TcP<sub>3</sub> (Pnma) | r²SCAN | crystallographic density D<sub>x</sub>: 4.76 g/cc | ΔE vs. competing phases: 217 meV/atom | atomisation energy per atom: 4.41 eV/atom